DFT results

Task: estimate the a search for other structures (r²SCAN, from learned potentials' guesses) result for As₂FeTi₃ in P2₁/m, #11.
Answer: energy of the lowest competing structure found in a search relative to this crystal -26 meV/atom